First-principles data

We ran PBEsol ΔSCF on r²SCAN+rVV10 geometries on a surface Hf atom (bonded to 4 O, and to Cl of the adsorbate; 0.8 Å below the adsorbate-free surface's top heavy atom) beside reacted Cl2 (split into Cl (on Hf) and Cl (on O)) on bare monoclinic-phase HfO₂ (001) substrate (surface concentration Γ = 0.95 nm⁻²) (remark: its lab check passed, but had no case like this; the surface is metastable, as it has a lower form; other products may be lower; less sure for a transition metal in a compound) and found that its E_B(Hf 4f7/2) − E_B(substrate Hf 4f7/2) is -0.03 eV.
When the gas-phase silylation Ti(CH3)Cl3 + SiH2Cl2 → Ti(SiHCl2)(CH3)Cl2 + HCl is calculated with transition-state theory with Eckart tunneling on PW6B95-D3(BJ)//ωB97X-D3(BJ) (remark: not checked against measurements), the log10 of the bimolecular rate constant in cm³/(molecule·s) at 100 °C (high-pressure limit) is -40.5, the log10 of the bimolecular rate constant in cm³/(molecule·s) at 200 °C (high-pressure limit) is -35.2, the log10 of the bimolecular rate constant in cm³/(molecule·s) at 300 °C (high-pressure limit) is -31.6 and the log10 of the bimolecular rate constant in cm³/(molecule·s) at 400 °C (high-pressure limit) is -29.1.